DFT results

Within HSE, monoclinic Pt2SbN3 (No. 4) (in the Pt2AsN3 lattice) is found to have a calculated direct band gap of 1.067 eV.